| formula | system | theory | remark | lattice constant [Å] | biaxial strain of the GaSe layer [%] | biaxial strain of the GaSe-type GaInS2 (S-Ga-In-S from the bottom) layer [%] | magnitude of the electrostatic potential step across a lone GaSe-type GaInS2 layer on this lattice [V] | change in the electrostatic potential step (vacuum above minus below) [mV] | switchable 2D polarization (half the magnitude of the change in the vertical dipole per area) [pC/m] |
|---|---|---|---|---|---|---|---|---|---|
| bilayer of GaSe-type GaInS2 (S-Ga-In-S from the bottom) on GaSe sliding from AbbA BaaB to AbbA CbbC stacking | site order bottom to top, uppercase = anion, coherently strained layers | r2SCAN+rVV10 | not checked against measurements | 3.731 | -0.54 | 0.57 | 0.378 | 11.2 | 0.049 |